Ac2AuP2O (space group C2/m) was studied in r²SCAN, where its Bader volume averaged over Ac sites equals 23.5 Å3, its Bader volume averaged over Au sites equals 25.6 Å3, its Bader volume averaged over P sites equals 25.5 Å3 and its Bader volume averaged over O sites equals 15.0 Å3.
Within r²SCAN, La3InGe2 (space group Immm) is found to have a Bader volume averaged over La sites of 25.2 Å3, a Bader volume averaged over In sites of 29.3 Å3 and a Bader volume averaged over Ge sites of 34.5 Å3.
Na2FeAtO6 (space group No. 14) was studied in r2SCAN+U, where its Bader volume averaged over Na sites equals 7.8 Å3, its Bader volume averaged over Fe sites equals 7.5 Å3, its Bader volume averaged over At sites equals 11.4 Å3 and its Bader volume averaged over O sites equals 13.7 Å3.
Within r²SCAN, Ca3Pt8Ag (space group No. 160) is found to have a Bader volume averaged over Ca sites of 12.5 Å3, a Bader volume averaged over Pt sites of 20.4 Å3 and a Bader volume averaged over Ag sites of 18.3 Å3.